Computed values

Compound  Space group  System  Method  Remark  Axial ¹⁸¹Ta hyperfine coupling b (A∥ = a + 2b) [MHz]
β-silicon nitride  -  tantalum interstitial, charge +1, spin 1, about S6 symmetry, nucleus: Ta with 6 N at 2.40 to 2.41 Å, part of the defect and with the most spin  PBEsol on HSE06 geometries  transition-metal guests' couplings missed their lab check; the orbital term is left out, and may be large; the isotropic part lacks core polarization  9.41
diamond cubic Si  Fd-3m  interstitial Ta, charge +1, spin 1, about C3v symmetry, nucleus: Ta with 10 Si at 2.44 to 2.81 Å, part of the defect and with the most spin  PBEsol on HSE06 geometries  transition-metal guests' couplings missed their lab check; the ground state is unsure; sensitive to the k-mesh; the orbital term is left out, and may be large; the isotropic part lacks core polarization  -7.01